| formula | symmetry | case | method | remark | result |
|---|---|---|---|---|---|
| monoclinic ZrO<sub>2</sub> | P2<sub>1</sub>/c | Mg<sub>Zr</sub>-Cl<sub>O</sub>, charge 0, spin 1/2, on the O site with 3 Zr at a mean 2.09 Å, about C1 symmetry, nucleus: Zr with 7 O at 2.09 to 2.21 Å and 1 Cl at 3.26 Å, 2.14 Å from the atom with the most spin | HSE | this charge is never the stable one | quadrupolar coupling constant of ⁹¹Zr -35.5 MHz; electric field gradient asymmetry parameter 0.02; integrated spin magnetization in the atom's Voronoi volume -0.013 electrons; s-orbital spin population in the atom's PAW sphere -0.002 electrons; site-projected net spin of p character (PAW sphere) -0.001 electrons; d-orbital spin population in the atom's PAW sphere -0.010 electrons |
| ordered Hf<sub>0.5</sub>Zr<sub>0.5</sub>O<sub>2</sub> | Pc | v<sub>O</sub>-Ga<sub>Hf</sub>, polar orthorhombic phase, Hf and Zr in alternate (001) planes, charge +2, spin 1/2, on the O site with 2 Hf and 1 Zr at a mean 2.11 Å, about C1 symmetry, nucleus: Zr with 7 O at 2.02 to 2.32 Å, 2.32 Å from the atom with the most spin | r2SCAN on HSE06 geometries | - | quadrupolar coupling constant of ⁹¹Zr -36.6 MHz; integrated spin magnetization in the atom's Voronoi volume -0.011 electrons |
| ferroelectric orthorhombic HfO<sub>2</sub> | - | Zr<sub>Hf</sub>-Ti<sub>Hf</sub>, charge -2, spin 1, about C1 symmetry, nucleus: Zr with 7 O at 2.03 to 2.35 Å, part of the defect, 3.67 Å from the atom with the most spin | HSE | not checked against measurements; the electron may be partly the host's own | quadrupolar coupling constant of ⁹¹Zr 18.4 MHz; electric field gradient asymmetry parameter 0.85 |
| zircon-type ZrSiO<sub>4</sub> | - | Al<sub>Si</sub>, charge +1, spin 1, about C2 symmetry, nucleus: Zr with 8 O at 2.06 to 2.30 Å, 2.22 Å from the atom with the most spin, mean of 2 alike | DD-PBE0 on HSE06 geometries | a lower, rearranged state exists; the sign means little, as η is near 1 | quadrupolar coupling constant of ⁹¹Zr -15.3 MHz |